Simulation summary

We ran LDA on r2SCAN+rVV10 geometries on a free-standing wurtzite (P6_3mc) AlN(0001) slab with 6 cation layers (2×2 cell, with 3 × (OH⁻ added on the positive face and H⁺ added on the negative face) per 33 Å² cell) (remark: not checked against measurements) and found that its surface energy (mean of both faces, relative to the crystal and free H2O at 0 K) is -0.23 J/m², its energy relative to the bulk wurtzite (P63mc) phase and free H2O at 0 K is -39.6 meV per cation and its energy change from the bare film (per pair of charges put on the faces, taking up H2O, negative if favorable) is -5.462 eV.

When an m-HfO2 (-101) slab in vacuum (P21/c, 8 cation layers) (with 1 × (O added as a peroxide) on each face per 35 Å² cell) is calculated with r2SCAN+rVV10 (remark: not checked against measurements), the surface energy (mean of both faces, relative to the crystal and free O2 at 0 K) is 1.89 J/m², the energy relative to the bulk monoclinic (P21/c) phase and free O2 at 0 K is 510.5 meV per cation, the energy change from the bare film (per O added as a peroxide, taking up O2, negative if favorable) is 0.078 eV, the magnitude of the difference between its faces' vacuum levels is 0.00 eV and the change in ionisation energy from the bare film (from the bulk band edge, mean of both faces) is 1.33 eV.

When the (021) face of nickel disilicide (NiSi2) (fluorite structure, unreconstructed, terrace ending in a whole Si-Ni-Si layer, vicinal to (111), lowest-energy edge termination in PBEsol at midway chemical potentials, whose least coordinated atom is Si with 6 neighbours, with 1 more Si atom per period than the crystal and its terraces would have) is calculated with DFT-PBEsol (remark: not checked against measurements), the surface energy (chemical potentials midway between the pure elements' limits) is 1.52 J/m².

When a Pca2_1 ZrO2 (100) slab in vacuum (6 cation layers) (polar axis c, at +3% biaxial strain, bare) is calculated with LDA on r2SCAN+rVV10 geometries (remark: not checked against measurements; it may have no barrier to the lower form; only metastable), the surface energy (mean of both faces, relative to the equally strained crystal) is 1.78 J/m², the energy relative to the bulk monoclinic (P21/c) phase without strain is 674.2 meV per cation and the magnitude of the difference between its faces' vacuum levels is 0.16 eV.

We ran r2SCAN+rVV10 on a Pca2_1 Hf0.5Zr0.5O2 (001) slab in vacuum (4 cation layers) (polar axis c, Hf and Zr in alternate planes, 1×2 cell, with 1 × (O²⁻ added on the positive face and O²⁻ taken off on the negative face) per 53 Å² cell) (remark: not checked against measurements; it may have no barrier to the lower form; only metastable) and found that its surface energy (mean of both faces) is 2.24 J/m², its energy relative to the bulk monoclinic (P21/c) phase is 964.7 meV per cation, its energy above the lowest structure found for this film is 113 meV per cation and its vacuum level at the polarization's positive face minus that at its negative face is 0.72 eV.

When free-standing TiO2 in the rutile structure (P42/mnm, (001) slab, thickness = 10 cation layers) (2×2 cell, with 4 NH3 taken up on each face per 84 Å² cell) is calculated with r2SCAN+rVV10 (remark: not checked against measurements), the surface energy (mean of both faces, relative to the crystal and free NH3 at 0 K) is 0.72 J/m².

We ran r2SCAN on r2SCAN+rVV10 geometries on a substrate-free film with 6 layers of cations cut parallel to (001) from a theta-phase Al2O3 crystal (C2/m) (indexed on a 11.8 × 2.9 × 5.6 Å cell, 2×1 cell, with 1 × (O added as a peroxide) on each face per 34 Å² cell) (remark: not checked against measurements) and found that its surface energy (mean of both faces, relative to the crystal and free O2 at 0 K) is 1.84 J/m², its energy relative to the bulk α (corundum, R-3c) phase and free O2 at 0 K is 382.0 meV per cation, its energy of the crystal that it was cut from relative to the bulk α (corundum, R-3c) phase is 54.6 meV per cation, its energy change from the bare film (per O added as a peroxide, taking up O2, negative if favorable) is -1.414 eV and its magnitude of the difference between its faces' vacuum levels is 0.00 eV.

We ran rev-vdW-DF2 on PdAl(110) in P2_13 (outer planes as cut: AlPd/Pd/Pd/AlPd at depths of 0.0/0.7/1.0/1.7 Å) (remark: not checked against measurements) and found that its surface energy (at mid-range chemical potentials) is 1.98 J/m², its surface energy (Al-poor limit) is 1.76 J/m² and its surface energy (Al-rich limit) is 2.19 J/m².

We ran rev-vdW-DF2 on Rh2Si(111) in Pnma (outer planes as cut: Si/Rh/Rh/Rh at depths of 0.0/0.6/0.8/1.0 Å, axes: 5.5 × 3.9 × 7.4 Å) (remark: not checked against measurements) and found that its surface energy (at mid-range chemical potentials) is 2.70 J/m², its surface energy (Si-poor limit) is 2.63 J/m² and its surface energy (Si-rich limit) is 2.77 J/m².

We ran r2SCAN+rVV10 on rescaled PBEsol geometries on the (5 -1 1) free surface of ruthenium aluminide (RuAl) in Pm-3m (unreconstructed, vicinal to Al-ended (100), second lowest-energy edge termination in PBEsol at midway chemical potentials, whose least coordinated atom is Al with 4 neighbours, with 1 more Al atom per period than the crystal and its terraces would have) (remark: not checked against measurements) and found that its surface energy (chemical potentials midway between the pure elements' limits) is 2.19 J/m².

We ran r2SCAN+rVV10//rev-vdW-DF2 on the (001) surface of PtSi in Pnma (outer planes as cut: Pt/Pt/Si/Si at depths of 0.0/0.7/1.3/2.3 Å, axes: 5.7 × 3.6 × 6.0 Å) (remark: not checked against measurements) and found that its surface energy (at mid-range chemical potentials) is 2.23 J/m².

We ran rev-vdW-DF2 on the (11-20) surface of TaSi2 in P6422 (outer planes as cut: Si2/Ta2Si2/TaSi2/Si2 at depths of 0.0/0.1/1.3/2.4 Å) (remark: not checked against measurements) and found that its surface energy is 2.25 J/m².